First-principles data

| compound | symmetry | case | method | remark | result |
|---|---|---|---|---|---|
| monoclinic hafnium oxide | P2<sub>1</sub>/c, #14 | Mg–N defect pair (Mg<sub>Hf</sub>–N<sub>O</sub>), charge +2, spin 1/2, on the O site with 3 Hf at a mean 2.08 Å, about C1 symmetry | r²SCAN on HSE06 geometries | - | total spin population on the Hf atoms 0.05 electrons; total spin population on the Mg atoms 0.02 electrons; total spin population on the N atoms 0.55 electrons; total spin population on the O atoms 0.38 electrons |
| hafnon (hafnium silicate) | - | vacant O site, charge -1, spin 1/2, about Cs symmetry | PBEsol on HSE06 geometries | this charge is never the stable one | total spin population on the Hf atoms 0.61 electrons; total spin population on the O atoms 0.27 electrons; total spin population on the Si atoms 0.12 electrons |